Computed values

| Compound | System | Method | Remark | Gibbs energy of the seventh intermediate relative to the separated reactants (adduct, 25 °C) [kJ/mol] | Gibbs energy of the eighth transition state relative to the separated reactants (Si-N breaks, 25 °C) [kJ/mol] | Gibbs energy of the product complex relative to the separated reactants (25 °C) [kJ/mol] |
|---|---|---|---|---|---|---|
| aqueous-phase, H2PO4⁻-mediated Si–N hydrolysis of the SiN_x cluster model SiF3-NHSiH3 | associative attack at 1 molar etchant, with 3 more water molecules included explicitly | ωB97M-V/C-PCM//B3LYP-D4 | this method missed its lab check | -33.3 | -12.2 | -45.0 |